First-principles data

* Ba2Cd(BO3)2 (C2/m): DFT-r2SCAN square root of the a-axis mean-square displacement of Ba at 298 K 0.078 Å, square root of the b-axis mean-square displacement of Ba at 298 K 0.085 Å, square root of the c-axis mean-square displacement (MSD) of Ba at 298 K 0.103 Å, square root of the a-axis mean-square displacement of Cd at 298 K 0.091 Å, square root of the b-axis mean-square displacement of Cd at 298 K 0.079 Å, square root of the c-axis mean-square displacement (MSD) of Cd at 298 K 0.086 Å
* La4Al2O9 (P2_1/c): DFT-r2SCAN square root of the a-axis mean-square displacement of La at 298 K 0.068 Å, square root of the b-axis mean-square displacement of La at 298 K 0.070 Å, square root of the c-axis mean-square displacement (MSD) of La at 298 K 0.075 Å, square root of the a-axis mean-square displacement of Al at 298 K 0.068 Å, square root of the b-axis mean-square displacement of Al at 298 K 0.067 Å, square root of the c-axis mean-square displacement (MSD) of Al at 298 K 0.068 Å
* Ni2MnGa (I4/mmm): DFT-r2SCAN square root of the c-axis mean-square displacement (MSD) of Ni at 298 K 0.080 Å, rms displacement of Ni perpendicular to c at 298 K 0.072 Å, square root of the c-axis mean-square displacement (MSD) of Mn at 298 K 0.075 Å, rms displacement of Mn perpendicular to c at 298 K 0.069 Å, square root of the c-axis mean-square displacement (MSD) of Ga at 298 K 0.078 Å, rms displacement of Ga perpendicular to c at 298 K 0.069 Å
* Cs2KMn(CN)6 (P21/c): DFT-r2SCAN square root of the a-axis mean-square displacement of N at 298 K 0.237 Å, square root of the b-axis mean-square displacement of N at 298 K 0.227 Å, square root of the c-axis mean-square displacement (MSD) of N at 298 K 0.251 Å
* Sm3AgSiS7 (P6_3): DFT-r2SCAN square root of the c-axis mean-square displacement (MSD) of S at 298 K 0.087 Å, rms displacement of S perpendicular to c at 298 K 0.089 Å
* Ca2BN2Cl (Pnma): DFT-r2SCAN square root of the a-axis mean-square displacement of Ca at 298 K 0.092 Å, square root of the b-axis mean-square displacement of Ca at 298 K 0.089 Å, square root of the c-axis mean-square displacement (MSD) of Ca at 298 K 0.102 Å, square root of the a-axis mean-square displacement of B at 298 K 0.090 Å, square root of the b-axis mean-square displacement of B at 298 K 0.095 Å, square root of the c-axis mean-square displacement (MSD) of B at 298 K 0.088 Å
* CsSbF6 (R-3): DFT-r2SCAN square root of the c-axis mean-square displacement (MSD) of Cs at 298 K 0.203 Å, rms displacement of Cs perpendicular to c at 298 K 0.161 Å, square root of the c-axis mean-square displacement (MSD) of Sb at 298 K 0.194 Å, rms displacement of Sb perpendicular to c at 298 K 0.136 Å, square root of the c-axis mean-square displacement (MSD) of F at 298 K 0.242 Å, rms displacement of F perpendicular to c at 298 K 0.190 Å
* AgFe2GaTe4 (I-42m): r2SCAN+rVV10 square root of the c-axis mean-square displacement (MSD) of Te at 298 K 0.123 Å, rms displacement of Te perpendicular to c at 298 K 0.123 Å
* BaAgScS3 (P2_1/m): DFT-r2SCAN square root of the a-axis mean-square displacement of Ag at 298 K 0.167 Å, square root of the b-axis mean-square displacement of Ag at 298 K 0.133 Å, square root of the c-axis mean-square displacement (MSD) of Ag at 298 K 0.113 Å, square root of the a-axis mean-square displacement of Ba at 298 K 0.111 Å, square root of the b-axis mean-square displacement of Ba at 298 K 0.088 Å, square root of the c-axis mean-square displacement (MSD) of Ba at 298 K 0.109 Å
* Sr2YPtO6 (P2_1/c): DFT-r2SCAN square root of the a-axis mean-square displacement of Sr at 298 K 0.090 Å, square root of the b-axis mean-square displacement of Sr at 298 K 0.093 Å, square root of the c-axis mean-square displacement (MSD) of Sr at 298 K 0.090 Å, square root of the a-axis mean-square displacement of Y at 298 K 0.064 Å, square root of the b-axis mean-square displacement of Y at 298 K 0.063 Å, square root of the c-axis mean-square displacement (MSD) of Y at 298 K 0.064 Å
* ScFe6Ge4 (R-3m): DFT-r2SCAN square root of the c-axis mean-square displacement (MSD) of Sc at 298 K 0.068 Å, rms displacement of Sc perpendicular to c at 298 K 0.081 Å, square root of the c-axis mean-square displacement (MSD) of Fe at 298 K 0.082 Å, rms displacement of Fe perpendicular to c at 298 K 0.071 Å, square root of the c-axis mean-square displacement (MSD) of Ge at 298 K 0.065 Å, rms displacement of Ge perpendicular to c at 298 K 0.080 Å
* Sr2PtH6 (Cmce): DFT-r2SCAN square root of the a-axis mean-square displacement of H at 298 K 0.157 Å, square root of the b-axis mean-square displacement of H at 298 K 0.175 Å, square root of the c-axis mean-square displacement (MSD) of H at 298 K 0.175 Å
* Cu2InGaS4 (I-42m): DFT-r2SCAN square root of the c-axis mean-square displacement (MSD) of S at 298 K 0.091 Å, rms displacement of S perpendicular to c at 298 K 0.095 Å
* CsBaVS4 (Pnma): r2SCAN+rVV10 square root of the a-axis mean-square displacement of V at 298 K 0.119 Å, square root of the b-axis mean-square displacement of V at 298 K 0.106 Å, square root of the c-axis mean-square displacement (MSD) of V at 298 K 0.110 Å, square root of the a-axis mean-square displacement of S at 298 K 0.145 Å, square root of the b-axis mean-square displacement of S at 298 K 0.138 Å, square root of the c-axis mean-square displacement (MSD) of S at 298 K 0.136 Å
* CsYZnTe3 (Cmcm): r2SCAN+rVV10 square root of the a-axis mean-square displacement of Cs at 298 K 0.144 Å, square root of the b-axis mean-square displacement of Cs at 298 K 0.143 Å, square root of the c-axis mean-square displacement (MSD) of Cs at 298 K 0.186 Å, square root of the a-axis mean-square displacement of Y at 298 K 0.103 Å, square root of the b-axis mean-square displacement of Y at 298 K 0.134 Å, square root of the c-axis mean-square displacement (MSD) of Y at 298 K 0.105 Å
* thortveitite-type Tm2Si2O7: DFT-r2SCAN square root of the a-axis mean-square displacement of Tm at 298 K 0.060 Å, square root of the b-axis mean-square displacement of Tm at 298 K 0.062 Å, square root of the c-axis mean-square displacement (MSD) of Tm at 298 K 0.071 Å, square root of the a-axis mean-square displacement of Si at 298 K 0.059 Å, square root of the b-axis mean-square displacement of Si at 298 K 0.068 Å, square root of the c-axis mean-square displacement (MSD) of Si at 298 K 0.059 Å
* Bi2NiO6 (P4_2/mnm): r2SCAN+U square root of the c-axis mean-square displacement (MSD) of Bi at 298 K 0.054 Å, rms displacement of Bi perpendicular to c at 298 K 0.064 Å, square root of the c-axis mean-square displacement (MSD) of Ni at 298 K 0.060 Å, rms displacement of Ni perpendicular to c at 298 K 0.072 Å, square root of the c-axis mean-square displacement (MSD) of O at 298 K 0.071 Å, rms displacement of O perpendicular to c at 298 K 0.098 Å
* Ca2Pt2Ga (C2/c): DFT-r2SCAN square root of the a-axis mean-square displacement of Ga at 298 K 0.091 Å, square root of the b-axis mean-square displacement of Ga at 298 K 0.099 Å, square root of the c-axis mean-square displacement (MSD) of Ga at 298 K 0.080 Å
* LN-type ZnTiO3: DFT-r2SCAN square root of the c-axis mean-square displacement (MSD) of Zn at 298 K 0.093 Å, rms displacement of Zn perpendicular to c at 298 K 0.077 Å, square root of the c-axis mean-square displacement (MSD) of Ti at 298 K 0.062 Å, rms displacement of Ti perpendicular to c at 298 K 0.064 Å, square root of the c-axis mean-square displacement (MSD) of O at 298 K 0.080 Å, rms displacement of O perpendicular to c at 298 K 0.074 Å
* SrMg2Bi2 (P-3m1): r2SCAN+rVV10 square root of the c-axis mean-square displacement (MSD) of Sr at 298 K 0.111 Å, rms displacement of Sr perpendicular to c at 298 K 0.113 Å, square root of the c-axis mean-square displacement (MSD) of Mg at 298 K 0.116 Å, rms displacement of Mg perpendicular to c at 298 K 0.118 Å, square root of the c-axis mean-square displacement (MSD) of Bi at 298 K 0.102 Å, rms displacement of Bi perpendicular to c at 298 K 0.101 Å
* La2SiO4Te (Pbcm): DFT-r2SCAN square root of the a-axis mean-square displacement of O at 298 K 0.082 Å, square root of the b-axis mean-square displacement of O at 298 K 0.088 Å, square root of the c-axis mean-square displacement (MSD) of O at 298 K 0.083 Å, square root of the a-axis mean-square displacement of Te at 298 K 0.078 Å, square root of the b-axis mean-square displacement of Te at 298 K 0.100 Å, square root of the c-axis mean-square displacement (MSD) of Te at 298 K 0.089 Å
* BaMn2AsP (I4mm): DFT-r2SCAN square root of the c-axis mean-square displacement (MSD) of Ba at 298 K 0.112 Å, rms displacement of Ba perpendicular to c at 298 K 0.111 Å, square root of the c-axis mean-square displacement (MSD) of Mn at 298 K 0.099 Å, rms displacement of Mn perpendicular to c at 298 K 0.086 Å, square root of the c-axis mean-square displacement (MSD) of As at 298 K 0.090 Å, rms displacement of As perpendicular to c at 298 K 0.090 Å
* Na2ZrGe2O7 (P-1): DFT-r2SCAN square root of the a-axis mean-square displacement of Ge at 298 K 0.071 Å, square root of the b-axis mean-square displacement of Ge at 298 K 0.074 Å, square root of the c-axis mean-square displacement (MSD) of Ge at 298 K 0.072 Å, square root of the a-axis mean-square displacement of O at 298 K 0.109 Å, square root of the b-axis mean-square displacement of O at 298 K 0.100 Å, square root of the c-axis mean-square displacement (MSD) of O at 298 K 0.103 Å
* beta-FeB: DFT-r2SCAN square root of the a-axis mean-square displacement of Fe at 298 K 0.057 Å, square root of the b-axis mean-square displacement of Fe at 298 K 0.057 Å, square root of the c-axis mean-square displacement (MSD) of Fe at 298 K 0.053 Å, square root of the a-axis mean-square displacement of B at 298 K 0.066 Å, square root of the b-axis mean-square displacement of B at 298 K 0.059 Å, square root of the c-axis mean-square displacement (MSD) of B at 298 K 0.066 Å